DFT results

| Compound | Space group | System | Method | Remark | Result |
|---|---|---|---|---|---|
| dissociative ionization of gaseous Ru(PF3)5 to Ru(PF3)4⁺ + PF3 + 2e⁻ by electron impact | - | - | B2GP-PLYP-D3(BJ)//ωB97X-D3(BJ) | not checked against measurements | thermochemical threshold energy at 0 K 9.86 eV |
| reaction Rh(EtCp)(CO)2* → Rh(cyclo[C(CHCH3)CHCHCHCH])(CO)2* + H* on Rh(111) precovered with 10.2 H per nm² | - | 1.57 nm² cell | r²SCAN+rVV10//rev-vdW-DF2 | the same calculation in rev-vdW-DF2 missed its lab check on clean surfaces' barriers; the slab's lower magnetic state isn't used | activation barrier from the adsorbed reactant 0.52 eV; energy of the transition state relative to the gas-phase reactant -3.11 eV; energy of the transition state less that on the clean surface, both relative to the gas 0.28 eV |
| amorphous indium gallium zinc oxide with an atomic ratio of In:Ga:Zn = 2:3:1 | - | O atom (bonded to 1 In and 2 Ga; 3.39 Å from the defect) at an O vacancy holding one H (charge -1; as H on metal; the missing O was bonded to 1 In and 2 Ga; nearest metals Ga at 1.7 Å, In at 1.8 Å, Ga at 2.1 Å, Ga at 3.0 Å and Ga at 3.5 Å) | HSE06 on r²SCAN geometries | such values missed their lab check; a learned potential made the glass; the structure isn't a minimum in HSE06; metals trap two of the electrons, and in HSE06 such forms are almost never as stable as charge +1; includes a lasting rearrangement of the glass | quadrupole coupling C_Q of ¹⁷O 5.26 MHz |
| amorphous Ga-Zn mixed oxide with a molar Ga-to-Zn ratio of 5:1 | - | Ga atom (neighbours O at 1.95, 1.98, 2.07, 2.12 and 2.13 Å; H at 1.71 Å; nearest metal Ga at 2.69 Å; 1.71 Å from the defect) at an O vacancy holding two H (charge 0; as two H on metals; the missing O was bonded to 3 Ga; nearest metals Ga at 1.7 Å, Ga at 1.9 Å, Ga at 2.1 Å, Zn at 2.9 Å and Ga at 3.0 Å) | HSE06 ΔSCF on r²SCAN geometries | not checked against measurements; a learned potential made the glass | core-level Ga 2p binding-energy shift (relative to its element's mean in the defect-free film) -0.24 eV |
| Si(110):H (1 H per top Si) | - | etch step (*Si)SiF3 + HCl(g) → *SiH + SiClF3(g) (HCl breaking the last Si-Si back bond; once the site has reacted with 2 HF), 1.25 nm² cell | transition-state theory on RPBE//r²SCAN+rVV10 | r2SCAN+rVV10 missed its lab check on barriers; a lower path may exist | log10 of the rate of crossing the barrier in s⁻¹ (from the gas at 1 Torr, per free site, 25 °C) -48.7; log10 of the rate of crossing the barrier in s⁻¹ (from the gas at 1 Torr, per free site, 250 °C) -26.7; log10 of the rate of crossing the barrier in s⁻¹ (from the gas at 1 Torr, per free site, 600 °C) -14.8 |
| cubic Al3Sc | Pm-3m | L12 structure, in shear on (001) along [110], other stresses relaxed | DFT-r2SCAN | past the first instability in r2SCAN | shortest Al-Al distance (among the unstrained crystal's neighbours, at the highest stress) 2.78 Å; longest Al-Al distance (among the unstrained crystal's neighbours, at the highest stress) 3.32 Å; shortest Al-Sc distance (among the unstrained crystal's neighbours, at the highest stress) 2.78 Å; longest Al-Sc distance (among the unstrained crystal's neighbours, at the highest stress) 3.32 Å |
| ordered Hf0.5Zr0.5O2 | Pc | complex formed by hafnium-site aluminum and an interstitial hydrogen atom, polar orthorhombic phase, Hf and Zr in alternate (001) planes, charge -1, spin 1/2, about C1 symmetry, nucleus: Zr with 7 O at 2.04 to 2.31 Å, 3.55 Å from the atom with the most spin | DD-PBE0 on HSE06 geometries | hardly checked against measurements for such a metal; this charge is never the stable one; much of the isotropic part may be the PAW potential's error; the isotropic part is numerically unsure by about 3 MHz; the orbital term is left out, and may be large; the isotropic part lacks core polarization | isotropic ⁹¹Zr hyperfine coupling a -7.53 MHz |
| monoclinic ZrO2 | - | complex formed by oxygen-site carbon and oxygen-site chlorine, charge 0, spin 1/2, on the O site with 4 Zr at a mean 2.21 Å and the O site with 3 Zr at a mean 2.09 Å, about C1 symmetry, nucleus: Zr with 6 O at 2.07 to 2.36 Å and 1 C at 2.21 Å, 2.21 Å from the atom with the most spin | r²SCAN on HSE06 geometries | this charge is never the stable one; the isotropic part lacks core polarization; in a test radical the isotropic part was over 25% off the all-electron value | axial ⁹¹Zr hyperfine coupling b (A∥ = a + 2b) -18.1 MHz |
| SiHCl3* on hexagonal La2O3(0001) hydroxylated to 10.0 OH per nm² | - | coverage 0.83 per nm², intact | r²SCAN+rVV10 | not checked against measurements; one of several forms of this termination; the surface is metastable, as it has a lower form; at best metastable, as a reacted form is lower in r2SCAN+rVV10 | adsorption energy (negative if bound) -2.19 eV |
| amorphous In-Zn mixed oxide with a molar In-to-Zn ratio of 5:1 | - | H atom (neighbours Zn at 1.75 Å (which has 4 O), In at 2.06 Å (5 O), In at 2.13 Å (5 O), In at 2.30 Å (4 O); nearest O at 2.41 and 2.47 Å) at an O vacancy with one H 3.4 Å away (charge -1; as H on metal; the missing O was bonded to 3 In and 1 Zn; the metals nearest to the vacant site are In at 1.7 Å, In at 2.0 Å, In at 2.4 Å, In at 2.5 Å and Zn at 3.7 Å) | HSE06 on r²SCAN geometries | such values missed their lab check, which had only other elements; a learned potential made the glass; the structure isn't a minimum in HSE06; it may ionize in a larger cell; metals trap two of the electrons, and in HSE06 such forms are almost never as stable as charge +1 | quadrupole coupling C_Q of ²H 0.022 MHz; field-gradient asymmetry η 0.77 |
| gaseous Al(OSi(OH)(OSiH3)2)(CH3CH(CH3)O)(CH3) | - | - | ωB97X-D3(BJ) | - | dipole moment 2.54 D |
| bare C54-TiSi2(001) | - | Cl atom (bonded to Mo, and to Ti of the surface; one of 3 alike) of intact adsorbed MoOCl4, coverage 0.64 per nm² | r²SCAN+rVV10 | the thin slab distorts; the surface is metastable, as it has a lower form; partly dissociated, with a bond stretched by over 18%; at best metastable, as a reacted form is lower | bond length Cl-Mo 2.67 Å; bond length Cl-Ti (to the surface) 2.57 Å; height above the adsorbate-free surface's top heavy atom 2.2 Å |
| gaseous TeH(hmds) | - | name: (bis(trimethylsilyl)amido)hydridotellurium | r²SCAN-D4//ωB97X-D3(BJ) | not checked against measurements | vertical ionization energy 7.81 eV; adiabatic ionization energy 7.03 eV; adiabatic electron affinity 1.20 eV; anion vertical detachment energy 2.36 eV |
| the aqueous cleavage of the Si-H bond of Si(SiH3)2(OH)-H (a cluster model of silicon) by OH⁻ | - | 3 further explicit waters, etchant at 1 mol/L, associative path | ωB97M-V/SMD//B3LYP-D4 | this method missed its lab check; in ωB97M-V/SMD it lies below a neighboring minimum, so is no barrier from that side | Gibbs energy of the third transition state relative to the separated reactants (H transfer, 25 °C) 25.0 kJ/mol |
| Zn on Se's site in free-standing monolayer 2H-WSe2 | - | - | r²SCAN+rVV10 | such values missed their lab check | transition level above valence band (-1/-2) 2.26 eV; transition level below conduction band (-1/-2) -0.56 eV; transition level relative to the vacuum level (-1/-2) -3.08 eV |
| cubic Y2O3 | - | yttrium-site nickel, charge -2, spin 1/2, on the Y site with 6 O at a mean 2.28 Å, about C1 symmetry, nucleus: O with 1 Ni at 2.06 Å and 3 Y at 2.22 to 2.29 Å, 2.06 Å from the atom with the most spin | DFT-HSE06 | - | isotropic ¹⁷O hyperfine coupling a -23.2 MHz; axial ¹⁷O hyperfine coupling b (A∥ = a + 2b) -4.26 MHz; quadrupole coupling eQVzz/h of ¹⁷O -2.45 MHz; field-gradient asymmetry η 0.10; net spin on the atom (in its Voronoi cell) 0.018 electrons; net s spin on the atom (in its PAW sphere) 0.003 electrons |
| amorphous In-Zn oxide (In:Zn = 1:1) | - | O atom (bonded to 2 In and 2 Zn; 3.68 Å from the defect) at an O vacancy holding two H (charge 0; as two H on metals; the missing O was bonded to 3 In; nearest metals In at 1.9 Å, In at 2.3 Å, In at 2.4 Å, Zn at 3.2 Å and Zn at 3.3 Å) | HSE06 on r²SCAN geometries | such values missed their lab check; a learned potential made the glass; includes a lasting rearrangement of the glass | quadrupole coupling C_Q of ¹⁷O -1.45 MHz |
| hexagonal GaN | - | gallium-site palladium, neutral, 3 unpaired electrons, 1e20 defects/cm³ | HSE06 (partly with r²SCAN force constants) + T-matrix and Boltzmann transport | the same calculation in r2SCAN missed its lab check; leaves out scattering by the defect's spin or reorientation | mean phonon-defect scattering rate from the mass change alone (1 THz) 0.013 ns⁻¹; mean phonon-defect scattering rate from the mass change alone (1.5 THz) 0.070 ns⁻¹; mean phonon-defect scattering rate from the mass change alone (2 THz) 0.25 ns⁻¹; mean phonon-defect scattering rate from the mass change alone (3 THz) 2.1 ns⁻¹; mean phonon-defect scattering rate from the mass change alone (4 THz) 18 ns⁻¹; mean phonon-defect scattering rate from the mass change alone (6 THz) 17 ns⁻¹ |
| Hf0.5Zr0.5O2:Y,H (antipolar Pbca, Y = 6.25% of cations, H = 3.12% of anions) | - | stress-free, one quasi-random Hf15Zr15Y2O62H2 cell | DFT-PBEsol | not checked against measurements | energy relative to the polar Pca21 phase -10.2 meV per formula unit |
| amorphous In-Ga mixed oxide with a molar In-to-Ga ratio of 2:1 | - | Ga atom (bonded to 5 O; 3.95 Å from the defect) at an O vacancy holding one H (charge +1; as H on metal; the missing O was bonded to 4 In; nearest metals In at 2.2 Å, In at 2.2 Å, In at 2.4 Å, In at 2.6 Å and In at 3.6 Å) | DFT-r2SCAN | not checked against measurements; a learned potential made the glass; without the cell's charged background, about 0.2 eV higher per unit of positive charge; with the core hole its sign may differ | initial-state Ga 1s binding-energy shift (relative to its element's mean in the defect-free film) -0.25 eV; initial-state Ga 1s binding-energy shift (relative to the same atom without the defect) 0.03 eV |
| polar orthorhombic Hf0.5Zr0.5O2 (space group 29) with a cation-site Ti fraction of 12.5% | - | (001) film at -2% biaxial strain, one quasi-random Hf14Zr14Ti4O64 cell, uniform polarization reversal with oxygen crossing the cation planes, through Pbcm | DFT (LDA) | the same calculation in r2SCAN+rVV10 missed its lab check; real films switch at far lower fields | intrinsic coercive field from the path's steepest slope (forward) 15.0 MV/cm; intrinsic coercive field from the path's steepest slope (backward) 14.9 MV/cm |
| reaction Pt(CH2CHCH2)2* → Pt(CH2CHCH2)(CH2CHCH)* + H* on Si-terminated PtSi(011) (axes b < a < c) precovered with 3.8 CH3 per nm² | - | 1.58 nm² cell | RPBE//rev-vdW-DF2 | the layer rearranges into a higher form than its reference, and a lower one may exist; the barrier may be too high, as the path starts above the reactants' lowest state; the barrier may be too low, as DFT didn't follow the whole path | activation barrier from the adsorbed reactant 1.41 eV |
| chlorine substituted for silicon at the coincidence interface between silicon-terminated CoSi2(111) and ruthenium (0001) | - | substituting on the most open Si site, one solute atom per 0.86 nm², matched at 7:13 surface cells, rotated by 5.2°, Ru strained by 2% and 2% | DFT-r2SCAN | not checked against measurements; an idealized interface, with no sites tried inside the Ru | segregation energy from a substitutional site in bulk CoSi2 (negative if bound) -0.27 eV |
| SiH2I2* → SiHI2* + H* step on Ni/Si-terminated NiSi(111) carrying 1.3 preadsorbed N,N'-diisopropylacetamidinate (iPr-amd) ligands per nm² | - | 1.54 nm² cell, iPr-amd: N,N'-diisopropylacetamidinate | optB88-vdW//rev-vdW-DF2 | the same calculation in rev-vdW-DF2 missed its lab check on clean surfaces' barriers | reverse activation barrier from the separately adsorbed products 1.31 eV |